{"compound": "hcp Ni", "space_group": "P63/mmc, hexagonal", "system": "+4.5% shear deformation between [1-100] and [11-20]", "method": "r2SCAN+SOC", "net magnetic moment μ [μB per atom]": 0.68, "expt.": "unstrained Ni (fcc, Fm-3m): saturation moment per atom 0.6 μB"}
{"compound": "Co2Ti2Dy", "space_group": "I4/mmm, tetragonal", "method": "LDA (VWN)", "net magnetic moment μ [μB per atom]": 1.00}